Si(110) covered with hydrogen except at the reacting site, band of the rock of SiH2 bonded to Cl and Si (mixed with the motion of the slab's own bonds; Si-Cl stretch of Cl bonded to Si; one mode per cell) at the reacting site after the step SiH2Cl2(g) → SiH2Cl* + Cl* (at two bonded surface atoms (bare Si and bare Si)), slab model with a cell area of 1.3 nm²
functional: r2SCAN+rVV10
remark: not checked against measurements; this method's intensities are noisy on Si and Ge, and weak ones by twofold or more; the product may have lower forms
infrared band strength per cell for out-of-plane polarisation: 0.2 km/mol

Q³ α-cristobalite SiO<sub>2</sub>(101) surface (4.9 SiOH nm⁻²), band of the O-H stretch of OH bonded to Si (2 modes per cell) at the reacting site before the step O-H* + RuCp2 → O-Ru(C5H5)* + CpH, slab model with a cell area of 1.6 nm²
functional: GGA-PBEsol
remark: not checked against measurements
infrared band strength per cell for out-of-plane polarisation: 3.4 km/mol